{"compound": "rhombohedral Cr3Cu2NiSe8", "space_group": "R-3m", "method": "r2SCAN", "magnetization M [μB per atom]": 0.00}
{"compound": "V2Ni13", "space_group": "P-1", "method": "r2SCAN", "magnetization M [μB per atom]": 0.31}
{"compound": "U2Fe12P7", "space_group": "P-6", "method": "r2SCAN", "magnetization M [μB per atom]": 0.16}
{"compound": "tetragonal Br8FeK6", "space_group": "I4/mmm", "method": "r2SCAN+U+rVV10", "magnetization M [μB per atom]": 0.27}